BiZn2Rh5La2 in P4/mbm by r2SCAN meta-GGA → density of electronic states at ε_F 0.37 per eV per atom